First-principles data

Q: What does ωB97M-V//r2SCAN+rVV10 give for the reaction Al* + pyridine(g) → Al(py)* (py = pyridine) at the added Al atom (originally bonded to 5 F) on α-AlF₃(01-12) with one extra AlF₃ formula unit (1.92 nm² cell) (remark: not checked against measurements; a state may be metastable)?
A: The reaction energy of the ligand's uptake is -1.40 eV.

Q: What does rev-vdW-DF2//r2SCAN+rVV10 give for the reaction Mn(NH3)* + NH3(g) → Mn(NH3)2* at a top Mn atom (originally bonded to 5 Cl) on MnCl2(10-14) (1.58 nm² cell) (remark: not checked against measurements)?
A: The reaction energy of the ligand's uptake is -0.71 eV.

Q: What does RPBE//r2SCAN+rVV10 give for the reaction Zr(acac)* + F* + Sn(acac)2(g) → Zr(acac)2* + SnF(acac)(g) at a top Zr atom (originally bonded to 6 F) on amorphous form of ZrF₄ (1.39 nm² cell) (remark: not checked against measurements; a state may be metastable; crowded by its periodic images; one site of one small amorphous model)?
A: The reaction energy of the ligand's uptake is 0.49 eV.

Q: What does RPBE//r2SCAN+rVV10 give for the reaction Zr(NH3)* + NH3(g) → Zr(NH3)2* at the added Zr atom (originally bonded to 6 F) on β-ZrF₄(100) with one added ZrF₄ unit (1.54 nm² cell) (remark: not checked against measurements)?
A: The reaction energy of the ligand's uptake is -0.81 eV.

Q: What does rev-vdW-DF2//r2SCAN+rVV10 give for the reaction Zn(HCOO)* + F* + HCOOH(g) → Zn(HCOO)2* + HF(g) at a top Zn atom (originally bonded to 4 F and 1 O) on fluorinated w-ZnO(10-10) (11.9 F/nm²) (1.34 nm² cell) (remark: not checked against measurements; the surface is metastable, as it has a lower form)?
A: The reaction energy of the ligand's uptake is -0.42 eV.

Q: What does r2SCAN+rVV10 give for the reaction Ga* + F* + Hacnac(g) → Ga(acnac)* + HF(g) (acnac = 4-iminopent-2-en-2-olate) at a top Ga atom (originally bonded to 3 F and 2 O) on fluorinated (010)-oriented beta-phase Ga₂O₃, fluorine areal density 11.6×10¹⁴ cm⁻² (1.37 nm² cell) (remark: not checked against measurements; the surface is metastable, as it has a lower form)?
A: The reaction energy of the ligand's uptake is -1.35 eV.

Task: estimate the ωB97M-V//r2SCAN+rVV10 result for the reaction Hf(acac)* + F* + Sn(acac)2(g) → Hf(acac)2* + SnF(acac)(g) at a top Hf atom (originally bonded to 5 F and 1 O) on a-HfO₂ with an areal fluorine density of 6.7×10¹⁴ cm⁻² (1.19 nm² cell) (remark: not checked against measurements; a state may be metastable; crowded by its periodic images; one patch of a glass that a learned potential made; the surface is metastable, as it has a lower form).
Answer: reaction energy of the ligand's uptake -0.36 eV

Task: estimate the r2SCAN+rVV10 result for the reaction AlI2* + F* + SiI4(g) → AlI3* + SiFI3(g) at a top Al atom (originally bonded to 3 F and 3 O) on fluorinated α-Al₂O₃ (0001) surface with an F coverage of 10.2 nm⁻² (in a rebuilt form of the surface, 1.37 nm² cell) (remark: not checked against measurements; a state may be metastable; the starting site has a lower form; the surface has many rebuilt forms, and lower ones may exist).
Answer: reaction energy of the ligand's uptake 0.96 eV

Q: What does r2SCAN+rVV10 give for the reaction HfBr* + F* + HBr(g) → HfBr2* + HF(g) at a top Hf atom (originally bonded to 6 F) on amorphous HfF4 (1.39 nm² cell) (remark: not checked against measurements; one site of one small amorphous model)?
A: The reaction energy of the ligand's uptake is 0.27 eV.

Q: What does HSE06-D3(BJ)//r2SCAN+rVV10 give for the reaction Zr* + NH3(g) → Zr(NH3)* at a top Zr atom (originally bonded to already come out onto the surface, 6.4 Å from its site, and has 6 F) on fluorinated m-ZrO₂(-111), F areal density 18.0 × 10¹⁴ cm⁻² (in a rebuilt form of the surface, 1.33 nm² cell) (remark: not checked against measurements; includes a rearrangement of the surface; the surface has many rebuilt forms, and lower ones may exist; the surface is metastable, as it has a lower form)?
A: The reaction energy of the ligand's uptake is -1.28 eV.

Q: What does r2SCAN+rVV10 give for the reaction In* + F* + HBr(g) → InBr* + HF(g) at a top In atom (originally bonded to 3 O and 3 F) on bixbyite-structure In₂O₃(111) fluorinated to 3.4 F per nm² (1.78 nm² cell) (remark: not checked against measurements)?
A: The reaction energy of the ligand's uptake is -0.57 eV.

Task: estimate the HSE06-D3(BJ)//r2SCAN+rVV10 result for the reaction Zn* + F* + Hacac(g) → Zn(acac)* + HF(g) at the added Zn atom (originally bonded to 5 F) on ZnF₂(110) plus one ZnF₂ unit (1.65 nm² cell) (remark: not checked against measurements).
Answer: reaction energy of the ligand's uptake -0.96 eV

Q: What does rev-vdW-DF2//r2SCAN+rVV10 give for the reaction Ga* + F* + Hacac(g) → Ga(acac)* + HF(g) at a top Ga atom (originally bonded to 5 F) on fivefold-coordinated site on GaF₃(01-12) (2.01 nm² cell) (remark: not checked against measurements)?
A: The reaction energy of the ligand's uptake is -1.01 eV.

Q: What does r2SCAN+rVV10 give for the reaction Hf(CH3)* + F* + CH4(g) → Hf(CH3)2* + HF(g) at a top Hf atom (originally bonded to 6 F) on amorphous HfOF2 (1.39 nm² cell) (remark: not checked against measurements; one site of one small amorphous model)?
A: The reaction energy of the ligand's uptake is 2.56 eV.

Q: What does HSE06-D3(BJ)//r2SCAN+rVV10 give for the reaction Sc(CO)* + CO(g) → Sc(CO)2* at a top Sc atom (originally bonded to 5 F) on ScF3(100) at its fivefold site (1.62 nm² cell) (remark: not checked against measurements; a state may be metastable)?
A: The reaction energy of the ligand's uptake is 0.63 eV.

Task: estimate the ωB97M-V//r2SCAN+rVV10 result for the reaction Ti* + F* + Hacac(g) → Ti(acac)* + HF(g) at a top Ti atom (originally bonded to 4 O and 2 F) on anatase TiO₂(101) fluorinated to 10.3 F per nm² (1.16 nm² cell) (remark: not checked against measurements).
Answer: reaction energy of the ligand's uptake -0.22 eV

Q: What does r2SCAN+rVV10 give for the reaction Mg(acac)* + Hacac(g) → Mg(acac)2* + H* (on O) at a top Mg atom (originally bonded to 5 O) on clean (100) surface of MgO (1.41 nm² cell) (remark: not checked against measurements; a state may be metastable; crowded by its periodic images)?
A: The reaction energy of the ligand's uptake is -1.33 eV.

Task: estimate the HSE06-D3(BJ)//r2SCAN+rVV10 result for the reaction Hf(C2H5)* + F* + C2H6(g) → Hf(C2H5)2* + HF(g) at a top Hf atom (originally bonded to already come out onto the surface, 6.3 Å from its site, and has 6 F) on fluorinated m-HfO₂(-111), F areal density 18.3 × 10¹⁴ cm⁻² (in a rebuilt form of the surface, 1.31 nm² cell) (remark: not checked against measurements; the surface has many rebuilt forms, and lower ones may exist; the surface is metastable, as it has a lower form).
Answer: reaction energy of the ligand's uptake 2.35 eV

Q: What does r2SCAN+rVV10 give for the reaction Cu(N2H4)* + N2H4(g) → Cu(N2H4)2* at a top Cu atom (originally bonded to 4 Cl) on CuCl₂(001) surface (1.67 nm² cell) (remark: not checked against measurements; a lower magnetic state may exist; a state may be metastable)?
A: The reaction energy of the ligand's uptake is -1.54 eV.

Q: What does HSE06-D3(BJ)//r2SCAN+rVV10 give for the reaction Al* + F* + H(Me2amd)(g) → Al(Me2amd)* + HF(g) (Me2amd = N,N'-dimethylacetamidinate) at a top Al atom (originally bonded to 4 F and 2 O) on amorphous form of AlOF (in a rebuilt form of the surface, 1.39 nm² cell) (remark: not checked against measurements; one site of one small amorphous model)?
A: The reaction energy of the ligand's uptake is -0.45 eV.

Q: What does HSE06-D3(BJ)//r2SCAN+rVV10 give for the reaction Sn* + CH3OH(g) → Sn(OCH3)* + H* (on O) at a top Sn atom (originally bonded to 5 O) on bare rutile SnO2(110) (1.29 nm² cell) (remark: not checked against measurements; sensitive to the slab's thickness)?
A: The reaction energy of the ligand's uptake is -2.00 eV.

Q: What does ωB97M-V//r2SCAN+rVV10 give for the reaction Y* + F* + CH3OH(g) → Y(OCH3)* + HF(g) at a top Y atom (originally bonded to 8 F) on YF3(010) (1.66 nm² cell) (remark: not checked against measurements)?
A: The reaction energy of the ligand's uptake is 0.50 eV.

Q: What does HSE06-D3(BJ)//r2SCAN+rVV10 give for the reaction Sn* + F* + Sn(acac)2(g) → Sn(acac)* + SnF(acac)(g) at a top Sn atom (originally bonded to 6 F) on SnF4(001) (1.65 nm² cell) (remark: not checked against measurements)?
A: The reaction energy of the ligand's uptake is -0.76 eV.

Q: What does rev-vdW-DF2//r2SCAN+rVV10 give for the reaction CoCl2* + CO(g) → CoCl2(CO)* at the added Co atom (originally bonded to 3 Co) on adatom on Co(0001) (1.31 nm² cell) (remark: not checked against measurements; a state may be metastable)?
A: The reaction energy of the ligand's uptake is -1.64 eV.